First-principles data

crystal  symmetry  case  theory  remark  result
monoclinic Ga3P2As  C2/m  -  DFT (r2SCAN)  -  minimum nearest-neighbour distance 2.213 Å
monoclinic TiZrSr2O6  C2/m  neutral vacant Sr site, periodic cell with 30 atoms  DFT (PBEsol)  doubtful: the moment doesn't fit the electron count, so bands are partly filled on this k-mesh  net spin magnetisation per cell 1.585 μ_B; largest atomic spin magnetic moment 0.174 μ_B
tetragonal Co2B  I4/mcm  Mn on the Co site, on 1 of 16 sublattice sites  DFT (r2SCAN)  doubtful  substitution energy E_sub -0.39 eV
Mn2Pt5Zn  -  (100) film, about 8 Å thick ({110} on the underlying cubic axes), with V for the outermost Mn  DFT (PBEsol)  -  net magnetization 0.75 Bohr magnetons per atom